{"formula": "CRe2SiY", "sg": "Cmcm", "case": "+3% shear strain between [001] and [010]", "xc": "PBEsol", "average nearest-neighbor distance ⟨dNN⟩ [Å]": 2.190, "d_min(Re–first shell) [Å]": 1.911, "maximum first-shell bond length around rhenium [Å]": 1.972}
{"formula": "Ta2VN3", "sg": "P-6", "case": "on the lattice of Ta2NbN3", "xc": "PBE", "average nearest-neighbor distance ⟨dNN⟩ [Å]": 2.093, "average V-site bond length (6 nearest neighbors) [Å]": 2.166}
{"formula": "GaTaC2", "sg": "P63mc", "case": "on the lattice of GaVC2", "xc": "PBEsol", "average nearest-neighbor distance ⟨dNN⟩ [Å]": 1.956, "average Ta-site bond length (4 nearest neighbors) [Å]": 1.994}
{"formula": "GaGe2SbTe5", "sg": "P3m1", "case": "+2.4% uniaxial strain along [0001], other dimensions held", "xc": "rev-vdW-DF2", "average nearest-neighbor distance ⟨dNN⟩ [Å]": 2.933, "d_min(Sb–first shell) [Å]": 3.007, "maximum first-shell bond length around antimony [Å]": 3.191}
{"formula": "Ga7P4As3", "sg": "Cm", "case": "on the lattice of In7P4As3", "xc": "PBEsol", "average nearest-neighbor distance ⟨dNN⟩ [Å]": 2.556, "average Ga-site bond length (4 nearest neighbors) [Å]": 2.585}
{"formula": "CrHfSb2", "sg": "P-3m1", "case": "+2% biaxial strain in the (0001) plane, other dimensions held", "xc": "PBEsol", "average nearest-neighbor distance ⟨dNN⟩ [Å]": 2.779, "d_min(Hf–first shell) [Å]": 2.930, "maximum first-shell bond length around hafnium [Å]": 3.132}
{"formula": "S2Se2VZr", "sg": "P-3m1", "case": "+3% biaxial strain in the (0001) plane, other dimensions held", "xc": "PBE+D3(BJ)", "average nearest-neighbor distance ⟨dNN⟩ [Å]": 2.551, "d_min(V–first shell) [Å]": 2.437, "maximum first-shell bond length around vanadium [Å]": 2.437}
{"formula": "ε-FeSi", "sg": "P213", "case": "+2.4% uniaxial strain along [001], other dimensions held", "xc": "PBE", "average nearest-neighbor distance ⟨dNN⟩ [Å]": 2.290, "d_min(Fe–first shell) [Å]": 2.290, "maximum first-shell bond length around iron [Å]": 2.765}
{"formula": "BaO2SV", "sg": "Pmm2", "case": "+2.25% uniaxial strain along [010], other dimensions held", "xc": "PBEsol", "average nearest-neighbor distance ⟨dNN⟩ [Å]": 2.139, "d_min(S–first shell) [Å]": 2.379, "maximum first-shell bond length around sulfur [Å]": 2.379}
{"formula": "C2InNb", "sg": "P63mc", "case": "-4.5% biaxial strain in the (0001) plane, other dimensions held", "xc": "PBEsol", "average nearest-neighbor distance ⟨dNN⟩ [Å]": 2.000, "d_min(In–first shell) [Å]": 2.117, "maximum first-shell bond length around indium [Å]": 2.202}
{"formula": "Cr3O6Ti", "sg": "R3", "case": "+1.5% shear strain between [1-100] and [0001]", "xc": "PBE", "average nearest-neighbor distance ⟨dNN⟩ [Å]": 1.971, "d_min(O–first shell) [Å]": 1.959, "maximum first-shell bond length around oxygen [Å]": 2.099}
{"formula": "zirconium orthogermanate (ZrGeO4)", "sg": "Cmmm", "case": "on the lattice of TiGeO4", "xc": "PBEsol", "average nearest-neighbor distance ⟨dNN⟩ [Å]": 1.868, "average Zr-site bond length (6 nearest neighbors) [Å]": 2.008}
{"formula": "lanthanum scandium oxide (LaScO3)", "sg": "Pnma", "case": "on the lattice of LaYO3", "xc": "PBE", "average nearest-neighbor distance ⟨dNN⟩ [Å]": 2.259, "average Sc-site bond length (6 nearest neighbors) [Å]": 2.231}
{"formula": "Ti2SSe3", "case": "sheet", "xc": "PBEsol", "average nearest-neighbor distance ⟨dNN⟩ [Å]": 2.460, "thickness excluding van der Waals radii [Å]": 3.143, "cell length a [Å]": 3.431, "b [Å]": 5.965, "average Ti-site bond length (6 nearest neighbors) [Å]": 2.500}
{"formula": "GaAlN2", "sg": "P3m1", "case": "+2% biaxial strain in the (0001) plane, other dimensions held", "xc": "PBEsol", "average nearest-neighbor distance ⟨dNN⟩ [Å]": 1.931, "d_min(Al–first shell) [Å]": 1.914, "maximum first-shell bond length around aluminum [Å]": 1.936}
{"formula": "NSiTaZr", "sg": "R3m", "case": "on the lattice of ZrVSiN", "xc": "LDA", "average nearest-neighbor distance ⟨dNN⟩ [Å]": 2.238, "average Ta-site bond length (3 nearest neighbors) [Å]": 2.093}
{"formula": "Co2NiPd3Si3", "sg": "Pm", "case": "on the lattice of Pd3Pt2NiSi3", "xc": "PBEsol", "average nearest-neighbor distance ⟨dNN⟩ [Å]": 2.362, "first-shell ⟨d⟩ at the Co site [Å]": 2.659}
{"formula": "Sr2AlNbO6", "sg": "P4/mmm", "case": "on the lattice of Sr2ScNbO6", "xc": "r2SCAN", "average nearest-neighbor distance ⟨dNN⟩ [Å]": 2.149, "average Al-site bond length (6 nearest neighbors) [Å]": 2.041}
{"formula": "Cd2N4SiSn", "sg": "Pc", "case": "+4.5% shear strain between [010] and [001]", "xc": "PBE", "average nearest-neighbor distance ⟨dNN⟩ [Å]": 1.964, "d_min(Cd–first shell) [Å]": 2.238, "maximum first-shell bond length around cadmium [Å]": 2.411}
{"formula": "Ce3ZrO8", "sg": "C2/c", "case": "+3.6% biaxial strain in the (010) plane, other dimensions held", "xc": "PBEsol", "average nearest-neighbor distance ⟨dNN⟩ [Å]": 2.194, "d_min(O–first shell) [Å]": 2.079, "maximum first-shell bond length around oxygen [Å]": 2.917}
{"formula": "AgMo", "sg": "Cmmm", "case": "+2.4% uniaxial strain along [100], other dimensions held", "xc": "PBEsol", "average nearest-neighbor distance ⟨dNN⟩ [Å]": 2.659, "d_min(Ag–first shell) [Å]": 2.659, "maximum first-shell bond length around silver [Å]": 3.492}
{"formula": "LaO6ScSnTi", "sg": "F-43m", "case": "on the lattice of LaSnAlTiO6", "xc": "PBE", "average nearest-neighbor distance ⟨dNN⟩ [Å]": 2.070, "average Sc-site bond length (6 nearest neighbors) [Å]": 1.987}
{"formula": "B2Cu2O6Sr", "sg": "I4/mcm", "case": "+3% biaxial strain in the (100) plane, other dimensions held", "xc": "PBE", "remark": "not the ground state", "average nearest-neighbor distance ⟨dNN⟩ [Å]": 1.613, "d_min(Cu–first shell) [Å]": 1.954, "maximum first-shell bond length around copper [Å]": 2.013}
{"formula": "CuScSe4Zn2", "sg": "I-42m", "case": "on the lattice of CuZn2AlSe4", "xc": "PBE", "average nearest-neighbor distance ⟨dNN⟩ [Å]": 2.430, "average Sc-site bond length (4 nearest neighbors) [Å]": 2.555}